compound; space group; case; functional; remark; result
LaPdSb2; -; (100) film, about 9 Å thick; PBEsol; -; electronic density of states near the Fermi level (within about 0.2 eV) 0.715 states/eV per atom
RhMgSb (110) surface; F-43m, #216; 8.7 Å film; PBEsol; -; electronic density of states near the Fermi level (within about 0.2 eV) 0.559 states/eV per atom
ZnSc2Y; P4mm, #99; neutral zinc antisite on the scandium site (Zn_Sc) (13-fold site), 32-atom cell, from the pure elements; HSE06; doubtful: it includes the strain energy of another functional's geometry; energy of formation -0.14 eV
CdZnPdK2Cl8; Cm, #8; -; r²SCAN; doubtful; electron effective mass m* 2.96 m0